First-principles data

## ZrN [Fm-3m], under a constant hydrostatic pressure of 4 GPa, in tension along [100], other stresses relaxed, stress and strain counted from the hydrostatic state
r2SCAN meta-GGA results
remark: past the first instability in r2SCAN
length of the most stretched Zr–N bond at 10% tensile strain: 2.510 Å
length of the most stretched Zr–N bond at 12.5% tensile strain: 2.567 Å
length of the most stretched Zr–N bond at 15% tensile strain: 2.624 Å
length of the most stretched Zr–N bond at 17.5% tensile strain: 2.681 Å